DFT-PBE run on Sc2AlBiO6 (R3), R3 order with 38% unlike pairs (remark: doubtful: it includes the strain energy of another functional's geometry) finished: formation energy from the elements = -2.71 eV per atom
DFT-PBE run on Hf2ZrMoO8 (Amm2) finished: formation energy from the elements = -2.98 eV per atom
LAK run on WMoN2 (P-3m1, No. 164) (remark: doubtful: it includes the strain energy of another functional's geometry) finished: formation energy from the elements = -0.25 eV per atom
PET-OMat-S (machine-learned potential) run on In4Ga3Sb7 (R3m, No. 160) finished: formation energy from the elements = -0.11 eV per atom